Calculated properties

We ran DFT (PBEsol) on BaMg<sub>2</sub>P<sub>2</sub>O<sub>8</sub> [P-3, #147] and found that its average electron effective mass is 0.50 m_e.
When Na2InYIBr5 [P1] is calculated with DFT (PBEsol) (remark: doubtful), the average electron effective mass is 1.24 m_e.